DFT results

Ag4HgGe2S7 (Cc, no. 9) / r2SCAN+rVV10 / density: 5.36 g/cm³ / ΔE vs. competing phases: 4 meV atom⁻¹ / atomization energy per atom: 3.36 eV atom⁻¹; vs experiment: density 5.321 g/cm³ (monoclinic, calculated from X-ray cell)
BiZn2VO6 (Pnma, no. 62) / r2SCAN+rVV10 / density: 6.24 g/cm³ / ΔE vs. competing phases: 21 meV atom⁻¹ / atomization energy per atom: 4.74 eV atom⁻¹
Hf3ZnN (Pm-3m) / r2SCAN+rVV10 / density: 12.35 g/cm³ / ΔE vs. competing phases: 187 meV atom⁻¹ / atomization energy per atom: 6.14 eV atom⁻¹ / density of states at the Fermi level: 0.45 per eV per atom
Ba5InI4 (I4/m, no. 87) / DFT-r2SCAN / density: 4.81 g/cm³ / ΔE vs. competing phases: -6 meV atom⁻¹ / atomization energy per atom: 3.18 eV atom⁻¹ / density of states at the Fermi level: 0.33 per eV per atom
TlCuHfS3 (Cmcm, no. 63) / DFT-r2SCAN / density: 7.02 g/cm³ / ΔE vs. competing phases: -66 meV atom⁻¹ / atomization energy per atom: 4.71 eV atom⁻¹
Sc2AsTe (R-3m, no. 166) / DFT-r2SCAN / density: 5.29 g/cm³ / ΔE vs. competing phases: 38 meV atom⁻¹ / atomization energy per atom: 4.81 eV atom⁻¹ / density of states at the Fermi level: 0.47 per eV per atom
HfTiW4 (F-43m, no. 216) / DFT-r2SCAN / density: 15.10 g/cm³ / ΔE vs. competing phases: 60 meV atom⁻¹ / atomization energy per atom: 7.23 eV atom⁻¹ / density of states at the Fermi level: 0.36 per eV per atom
stannite Cu2CdSiTe4 / r2SCAN+rVV10 / density: 5.86 g/cm³ / ΔE vs. competing phases: 8 meV atom⁻¹ / atomization energy per atom: 3.26 eV atom⁻¹; vs experiment: density 5.8811 g/cm³ (tetragonal, calculated from X-ray cell)
HfTi2 (P6/mmm) / DFT-PBEsol / density: 8.31 g/cm³ / ΔE vs. competing phases: -6 meV atom⁻¹ / density of states at the Fermi level: 0.91 per eV per atom
Sc3Bi2Se (P-3m1, no. 164) / DFT-r2SCAN / density: 7.07 g/cm³ / ΔE vs. competing phases: 45 meV atom⁻¹ / atomization energy per atom: 4.33 eV atom⁻¹ / density of states at the Fermi level: 0.35 per eV per atom
FeSbTe (P21/c, no. 14) / rev-vdW-DF2 / density: 8.28 g/cm³ / ΔE vs. competing phases: -23 meV atom⁻¹; vs experiment: density 7.97 g/cm³ (arsenopyrite type, 298 K, X-ray density)
CaHg2Se2S (Cmc21, no. 36) / r2SCAN+rVV10 / density: 7.02 g/cm³ / ΔE vs. competing phases: 149 meV atom⁻¹ / atomization energy per atom: 2.88 eV atom⁻¹
Fe6Ga2B (P4/mmm, no. 123) / DFT-r2SCAN / density: 7.63 g/cm³ / ΔE vs. competing phases: 146 meV atom⁻¹ / atomization energy per atom: 4.45 eV atom⁻¹ / density of states at the Fermi level: 0.61 per eV per atom
SrCaLaBiO6 (Pc) / r2SCAN+rVV10 / density: 6.44 g/cm³ / ΔE vs. competing phases: -26 meV atom⁻¹ / atomization energy per atom: 5.51 eV atom⁻¹
CoGa3 (P42/mnm) / revTPSS / density: 7.40 g/cm³ / density of states at the Fermi level: 0.20 per eV per atom
PdAg2 (C2/m, no. 12) / r2SCAN+rVV10 / density: 11.09 g/cm³ / ΔE vs. competing phases: 7 meV atom⁻¹ / atomization energy per atom: 3.66 eV atom⁻¹ / density of states at the Fermi level: 0.29 per eV per atom